Calculated properties

According to PBE0-D3(BJ)//ωB97X-D3(BJ), the gas-phase dissociative ionization e⁻ + RhCp(thf) → Rh(thf)⁺ + Cp + 2 e⁻ (thf: tetrahydrofuran) (remark: not checked against measurements) has a 0 K thermochemical threshold energy of 9.21 eV.
At the r2SCAN level, Hf on the Al site complexed with H at an interstitial site (Hf$_{\mathrm{Al}}$–H$_{\mathrm{i}}$) in alpha-alumina (R-3c, No. 167) (charge 0, C3 symmetry, local vibrational mode: the highest of 2, mainly a stretch of Hf-H) shows a Δω$_{harm}$ (H→D at the defect) of -677.8 cm-1 and a ratio of harmonic wavenumbers before and after replacing the H atom in the defect with deuterium of 1.406.
According to r2SCAN on r2SCAN+rVV10 geometries, one triplet O2 molecule in OSG (SiCOH) with one methyl group per three Si atoms (modeled as Si$_{30}$C$_{10}$O$_{55}$H$_{30}$) (bottleneck geometry for a single cell: centre to nearest atom of the empty glass 1.66 Å, shortest guest–glass separation O···H 2.32 Å) (remark: not checked against measurements; the glass is a bond-switching model; the search can miss sites where the gas takes an electron or reacts; what the saddle joins is unconfirmed; the top is approximate, as no saddle converged) has a permeation barrier (highest point on the lowest-barrier path through the glass, relative to the free gas) of 0.47 eV and a diffusion energy barrier ΔE$_{diff}$ (top of the easiest pathway through the glass, with the lowest-energy site as zero) of 0.55 eV.
At the HSE06 level, the carbon interstitial (C_i) in the vicinity of the SiO$_2$–4H-SiC(11-20) interface (in SiO$_2$ (amorphous), d = 2.2 Å from interface 1, bonded neighbours 1 O + 1 Si and 1 O + 2 Si in charge states +2 and -2, respectively) (remark: one site in one model; includes a wider rearrangement of the stack; this method missed its lab check) shows an optical charge-transition level from charge +1 to 0, relative to the 4H-SiC VBM of 1.21 eV, a Franck-Condon shift in the final state of the +1 → 0 charge transition of 0.89 eV, an optical charge-transition level from charge 0 to +1, relative to the 4H-SiC VBM of -0.14 eV, a Franck-Condon shift in the final state of the 0 → +1 charge transition of 0.46 eV and a configuration-coordinate difference ΔQ between the +1 and 0 charge states of 1.4 amu^½ Å.
At the r2SCAN+rVV10 level, a free-standing ZrO$_2$ slab (parent phase: polar orthorhombic Pca21, orientation: (001), cation layers: 6) (1 O²⁻ relocated to the positive face from the negative face for every 53 Å², 1 by 2 surface cell, polar direction parallel to c) (remark: not checked against measurements; rough, as the bare film leaves this phase) shows a reaction energy per pair of charges placed on the surfaces, relative to the clean slab (negative if favourable) of 1.537 eV.
At the RPBE//rev-vdW-DF2 level, C atom adsorbed on the N/Ti-terminated (100) surface of TiN (remark: the same calculation in rev-vdW-DF2 missed its lab check) shows a formation energy relative to CH$_4$(g) and H$_2$(g) of 3.57 eV.
At the a collision-limit estimate on r2SCAN-D4//PBE0-D3(BJ) level, the gas-phase reaction SiF3(NEtMe) → SiF3 + NEtMe (remark: not checked against measurements) shows a log10(k∞,max/s⁻¹) at 200 °C of -25.1, a log10(k∞,max/s⁻¹) at 300 °C of -17.3 and a log10(k∞,max/s⁻¹) at 400 °C of -11.8.
According to PBEsol, a free-standing 1.25 nm diameter [111] nanowire of Pt (Fm-3m) (55 atoms per repeat, 300 K, current along the wire) (remark: not checked against measurements) has a conductance in the ballistic limit of 8.67 G₀, a G$_{ballistic}$/A of 0.552 ×10¹⁵ S/m², a ratio of ballistic conductance per cross-sectional area to that of the bulk of 0.262 and a bulk-normalized conductivity (CRTA, same τ as bulk) of 0.0779.
According to r2SCAN+rVV10, ZnMe2 adsorbed on Si(100)-(2×1), with one H on each dimer atom (molecularly adsorbed at 0.85 per nm²) (remark: at best metastable, as a reacted form is lower in r2SCAN+rVV10) has a deformation energy of the surface of 0.01 eV, a molecular deformation energy on adsorption of 0.00 eV, an interaction energy between the deformed adsorbate and the deformed surface of -0.40 eV and a non-local van der Waals contribution to the adsorption energy of -0.26 eV.
At the r2SCAN level, the metal with the most spin at an O vacancy (charge +1) in a-InGaZnO$_4$ (remark: not checked against measurements; a learned potential made the glass; this method's Ga and In couplings were 30 to 70% too small in two measured radicals; the isotropic part lacks core polarization; such forms are almost never the stable ones; most sites may ionize in a larger cell; some sites ionize in HSE06) shows an isotropic ¹¹⁵In hyperfine coupling (mean over 24 sites where that is In) of 2917 MHz, an isotropic part of the ¹¹⁵In hyperfine tensor (lowest across 24 sites where the atom concerned is In) of 1057 MHz, a highest ¹¹⁵In Fermi contact hyperfine coupling over 24 sites where the metal in question is In of 4638 MHz, a scatter (1σ) of the isotropic ¹¹⁵In hyperfine coupling (over 24 sites where that is In) of 1030 MHz, an isotropic ¹¹⁵In hyperfine coupling (mean over the 16 sites where it's bonded to 4 O) of 3242 MHz and an isotropic ¹¹⁵In hyperfine coupling (mean over the 8 sites where it's bonded to 5 O) of 2266 MHz.
At the vdW-DF2 level, NH$_3$ on the clean (001) surface of tetragonal β-Mo$_2$N-type W$_2$N (molecularly adsorbed at 0.68 per nm²) (remark: the surface is metastable, as it has a lower form) shows a shortest bond from adsorbate N to surface W of 2.31 angstrom.
According to B2GP-PLYP-D3(BJ)//ωB97X-D3(BJ), the gas-phase electron-impact dissociative ionization SeH(SiH$_3$) + e⁻ → SiH$_3$⁺ + SeH + 2e⁻ (remark: not checked against measurements) has a 0 K thermochemical threshold energy of 11.20 eV.